First-principles data

Crystal, Symmetry, Case, Theory, Remark, Work function φ [eV]
trigonal Sc2Hf3N4(10-11) surface, "P-3m1, #164", 10.8 Å thick film, HSE, -, 3.41
orthorhombic Hf2TaMoSi2(100) surface, "Pmn21, #31", 5.3 Å thick film, r2SCAN+SOC, -, 3.91
Ta4C2SbAs, P-6m2, "(11-20) surface, 8.3 Å film", GGA-PBEsol, -, 4.32
ScRhAu2, I-4m2, "(100) surface, 8.1 Å film", r2SCAN+SOC, -, 4.18
L12 Cu3Zn(111) surface, -, 8.4 Å thick film, r²SCAN, -, 4.83
KOsOCl4, -, "Ca substituting for K in a sheet, 1 in 4", r²SCAN, -, 6.85
monoclinic V8AlGe2(001) surface, "C2/m, #12", 11.2 Å thick film, r²SCAN, doubtful, 3.56
hexagonal Zr6GaBi2(10-10) surface, "P-62m, #189", 6.6 Å thick film, HSE, -, 3.73
tetragonal Ti4RhAg(110) surface, "P4/mmm, #123", 8.5 Å thick film, optB88-vdW, -, 3.66
tetragonal BaPt2Zn4(100) surface, "P42/mnm, #136", 3.9 Å thick film, LDA, -, 3.83
Ca3Pd2Au, P4/mmm, "(110) surface, 9.9 Å film", HSE12, -, 2.94
tetragonal HfCu2(110) surface, "I4/mmm, #139", 9.2 Å thick film, v2-sregTM, -, 4.43
monoclinic TaPdTe2, "P21/c, #14", "two-dimensional (2D) nanosheet, 2-layer-thick film", HSE06+D3(BJ), -, 4.52
tetragonal CaZn2Al2(110) surface, "P4/nmm, #129", 8.3 Å thick film, OFR2, -, 3.85
ScZrZn3, -, "(010) slab, ≈13-Å-thick layer with the outermost Sc substituted by Mg, indices in the ordered crystal's lattice basis", HSE, -, 3.75
monoclinic Ba2In3Bi2(100) surface, "C2/m, #12", 17.3 Å thick film, HSE12s, -, 3.48
Ta2Nb5, -, "(0001) slab, film thickness ~13 Å, {111}-oriented with respect to the parent cubic axes, Mo in place of the outermost Ta", HISS, -, 4.15
hexagonal La3Ir2PtSn3(10-10) surface, "P-62m, #189", 19.4 Å thick film, r²SCAN, -, 2.72
LaYInGa, -, "(110) slab, thickness t ≈ 8 Å", rev-vdW-DF2, -, 3.63
Zr2AlSi2, Immm, "(100) surface, 3.9 Å film", GGA-PBEsol, -, 4.41
orthorhombic Zr2ZnAl(010) surface, "Amm2, #38", 10.1 Å thick film, HSE12s, -, 3.27
tetragonal MgAuZn2(100) surface, "I4/mmm, #139", 10.1 Å thick film, HISS+SOC, doubtful, 4.20
Sc2AsSe, -, "(11-20) slab, film thickness ~10 Å, {110}-oriented with respect to the parent cubic axes, Bi in place of the outermost Sc", GGA-PBEsol, -, 3.69
Ti5Co3Al2, P4/mmm, "(101) surface, 11.3 Å film", r²SCAN, doubtful, 3.80
orthorhombic Hf2ZrIrN(110) surface, "Cmcm, #63", 6.2 Å thick film, r²SCAN, -, 3.00
NiV2S4, C2/m, "(001) surface, 15.6 Å film", AM05, -, 5.09
orthorhombic Co5NiGa6(010) surface, "Cmmm, #65", 18.1 Å thick film, HISS, doubtful, 4.60
orthorhombic Mg2PtPd3(100) surface, "Cmmm, #65", 8.0 Å thick film, GGA-PBEsol, -, 4.41
half-Heusler YbPdBi(110) surface, -, 9.4 Å thick film, GGA-PBEsol, -, 3.77
Ag4In5, -, "(100) slab, t ≈ 10 Å, outermost In atoms replaced with Sn", GGA-PBEsol, -, 4.17
tetragonal Ru2IrSi3(110) surface, "P4/mmm, #123", 4.2 Å thick film, TM, -, 4.98
orthorhombic Co3B(100) surface, "Pnma, #62", 12.7 Å thick film, r²SCAN, -, 4.51